Calculations on (0001)-oriented GaN with OH (θ = 0.75) and H2O (θ = 0.25) preadsorbed on separate top Ga atoms, plus HF adsorbed at an areal density of 1.9 × 10¹⁴ cm⁻² (in-plane supercell area: 1.05 nm2) with r2SCAN+rVV10 (remark: a rebuilt layer, which a real surface needn't reach; from a provisional projection; the polar slab has an unscreened field; the starting surface has a lower form) yield a mean Ga–N back-bond ICOHP on the unmodified surface (bonds that stay intact, surface Ga later lifted and bonded to 1 added F) of -5.64 eV and an avg. intact Ga-N back-bond ICOHP (after modification, lifted surface Ga bonded to 1 added F) of -4.08 eV.
With r2SCAN+rVV10, we obtain for β-Si3N4(10-10) with 4.5 NH2 and 4.5 NH per nm², after adsorbing 4.5 HCl per nm² (in-plane supercell area: 1.32 nm2) (remark: from a provisional projection) a mean ICOHP of the intact Si–N back bonds before modification, for surface Si bonded to 1 Cl of the added atoms of -8.15 eV and a mean ICOHP of remaining silicon–nitrogen back bonds after the modification at surface Si attached to 1 added Cl of -8.30 eV.
With r2SCAN+rVV10, we obtain for initially clean ZrN(100) with 9.5 nm⁻² of N replaced, each by 3 F (in-plane supercell area: 0.84 nm2) (remark: a rebuilt layer, which a real surface needn't reach; from a provisional projection; its electronic state is in doubt) a mean ICOHP of the intact Zr–N back bonds before modification, for surface Zr bonded to 1 F of the added atoms of -3.19 eV and a mean ICOHP of remaining zirconium–nitrogen back bonds after the modification at surface Zr attached to 1 added F of -3.55 eV.